Calculated properties

r2SCAN + Boltzmann transport with a constant relaxation time predicts that nickeline (NiAs) (P63/mmc) (r2SCAN structure) (remark: this method missed its lab check on Hall coefficients for a constant mean free path; the lattice has imaginary phonons at 295 K in one or more functionals; the mean Hall coefficient's sign depends on the scattering that is assumed) has a normal Hall coefficient at 295 K (low field along a, negative for n-type conduction) of 0.582 ×10⁻¹⁰ m³/C, an ordinary Hall coefficient R_0 in the low-field limit (T = 295 K, H ∥ c, negative for electrons) of -0.550 ×10⁻¹⁰ m³/C and a direction-averaged ordinary low-field Hall coefficient R_H at 295 K (negative for electrons) of 0.204 ×10⁻¹⁰ m³/C.

r2SCAN+rVV10 + transition-state theory with a kT/h prefactor predicts that a trivalent silicon defect (neighbors: 2 Ge + 1 O) near the interface of Si-lattice-matched strained Si0.75Ge0.25(001) with a HfO2-on-SiO2 dielectric (0.4 Å into the Si0.75Ge0.25 from interface 4, the lower (001) face of Si0.75Ge0.25 against SiO2, total charge 0, reaction: among the atoms of Si-H + HCl, a step that breaks Si-H, O-H and Hf-Cl and forms Si-Cl and H-H) (remark: one path at one site in one model; a more direct path may be much lower; not checked against measurements) has a log10 of the ZPE-corrected forward rate constant in s⁻¹ at 125 °C of -11.1 and a log10 of the ZPE-corrected forward rate constant in s⁻¹ at 400 °C of -1.1.